DFT results

optB88-vdW gives an In-for-Sn substitution (In_Sn) in SnHf2Te6 [P-3m1, trigonal] (1 in 4) (remark: doubtful: it includes the strain energy of another functional's geometry) a substitutional energy of -0.23 eV.
HSE06@PBE predicts that the (100) surface of Na2HgO2 [I4/mmm] (6.9 Å film) has a computed band gap E_g of 2.43 eV.
PET-OMAD-S (machine-learned potential) gives the (110) surface of B2 TiOs [Pm-3m] (10.8 Å film) an E_surf of 2.91 J/m2.
DFT-PBEsol gives Bi substituting for Ge (3-fold site) in GeSiCSn [R3m] (1 in 8) a DOS within ~0.4 eV of E_F of 0.213 states/eV per atom.
DFT (LDA) predicts that a neutral missing Si atom (V_Si) in FeSi-type RuSi (32-atom cell) has a mean outward relaxation of the nearest neighbours around the defect of -0.042 angstrom and a maximum displacement of a host atom from its unrelaxed position of 0.106 angstrom.
DFT-PBE gives the (0001) facet of Ni2O3 [R-3c, rhombohedral] (6.6 Å film) a magnetic moment per atom of 0.40 μB/atom.
HSE06@PBE predicts that a free-standing 2D crystal of MoWSe3Te [Pmn21, orthorhombic] (1 layer) has a computed band gap E_g of 1.84 eV.
rev-vdW-DF2 gives a sheet of PbBi2Se4 [R-3m] (1 layer) an electron band mass of 0.11 m_e.
DFT-PBE gives the (100) facet of BiLaSr [I4/mmm, tetragonal] (7.3 Å film) an average nearest-neighbour interatomic distance of 3.399 angstrom, a separation of the film's two opposite outermost atomic planes of 6.035 angstrom and a minimum distance between any two atoms of 3.241 angstrom.
r2SCAN+rVV10 gives the (010) surface of La2ScInO6 [P21/c] (8.8 Å film) a computed band gap E_g of 3.23 eV.
DFT (LDA) gives the (11-20) surface of InAl4Sb5 [R3m] (8.8 Å film) an ionization energy of 4.99 eV.
r2SCAN+D3(BJ) predicts that Cd4La [Fmmm, orthorhombic] has a DOS within ~0.4 eV of E_F of 0.632 states/eV per atom.
DFT-PBEsol gives SiGe7 [P-43m] a ΔH_f of 0.01 eV per atom.
DFT-PBE gives β-Sn3N4 (remark: doubtful: the gap is so narrow that the bands may be inverted) an electron band mass of 0.10 m_e.
DFT-PBEsol predicts that a neutral missing Li atom (V_Li) (site 3 of 3) in MgLi7 [P-6m2, hexagonal] (48-atom cell) has a mean outward relaxation of the nearest neighbours around the defect of -0.034 angstrom and a maximum displacement of a host atom from its unrelaxed position of 0.092 angstrom.
rSCAN predicts that a (10-10) film of GaAl5N6 (about 9 Å thick ({11-20} on the underlying hexagonal axes)) has an electron affinity (EA) of 2.84 eV.
DFT-r2SCAN predicts that YScInN3 [I4mm] has a lattice parameter along the a axis of 3.329 angstrom and a unit cell dimension c of 14.05 angstrom.
DFT-PBE gives the (11-20) surface of MgZn4S5 [R3m] (5.8 Å film) an electron affinity (EA) of 3.45 eV.
DFT-PBEsol predicts that Sn3CuZr5 [P63/mcm, hexagonal] has a DOS within ~0.4 eV of E_F of 0.785 states/eV per atom.
DFT-PBEsol gives Sr2ZrSnO6 [P4/mmm] an average electronic part of the relative permittivity of 4.357, a zero-frequency electronic refractive index (directional average) of 2.087 and a birefringence (n_e − n_o) of -0.003.
DFT-PBEsol gives Al3GaN2P2 [P3m1] a bulk modulus B of 113 GPa.
DFT-r2SCAN predicts that Ga substituting for Al (site 5 of 8) in Ti3MoAl8 [Imm2] (12.5% Ga) has a DOS within ~0.4 eV of E_F of 0.507 states/eV per atom.
MACE-MPA-0 (machine-learned potential) predicts that a neutral missing Al atom (V_Al) (site 3 of 3) in Al3GaP3As [Pmm2, orthorhombic] (32-atom cell, from the pure elements) (remark: doubtful: the cell, or its vacuum, may be too small for this result) has a formation energy E_f of 3.80 eV.
DFT-r2SCAN predicts that a Si-for-Sb substitution (Si_Sb) (site 1 of 2) in a sheet of GeSb2Te4 (1 in 8) (remark: doubtful) has a WF of 5.13 eV.